Simulation summary

- free-standing HfO2 slab (parent phase: monoclinic P21/c, orientation: (001), cation layers: 2), with 2 × (O replaced by 2 F) on each face per 26 Å² cell: HSE06 on r2SCAN+rVV10 geometries (remark: not checked against measurements) surface energy (mean of both faces, relative to the crystal and free HF and H2O at 0 K) -0.98 J/m², energy relative to the bulk monoclinic (P21/c) phase and free HF and H2O at 0 K -806.2 meV per cation, energy change from the bare film (per O replaced by 2 F, taking up HF and giving off H2O, negative if favorable) -2.334 eV, magnitude of the difference between its faces' vacuum levels 0.00 eV, change in ionisation energy from the bare film (from the bulk band edge, mean of both faces) 2.36 eV
- a free-standing (110) film of 6 cation layers cut from tetragonal (P42/nmc) Hf0.5Zr0.5O2, indexed on a 3.6 × 3.6 × 5.2 Å cell, Hf and Zr in alternate planes, at +3% biaxial strain, bare, held to its symmetry: r2SCAN on r2SCAN+rVV10 geometries (remark: not checked against measurements; keeps its phase only while its symmetry is held) surface energy (mean of both faces, relative to the equally strained crystal) 2.11 J/m², energy relative to the bulk monoclinic (P21/c) phase without strain 782.5 meV per cation, magnitude of the difference between its faces' vacuum levels 0.00 eV
- free-standing ZrO2 slab (parent phase: monoclinic P21/c, orientation: (001), cation layers: 6), 1×2 cell, bare: LDA on r2SCAN+rVV10 geometries (remark: not checked against measurements) surface energy (mean of both faces) 1.71 J/m², energy relative to the bulk monoclinic (P21/c) phase 477.9 meV per cation, magnitude of the difference between its faces' vacuum levels 0.00 eV